DFT results

Calculations on EtSH adsorbed on Si(100)-(2×1), with one H on each dimer atom (molecularly adsorbed at 0.85 per nm²) with r²SCAN+rVV10 yield a shortest nonbonded distance from adsorbate S to surface H of 2.91 Å.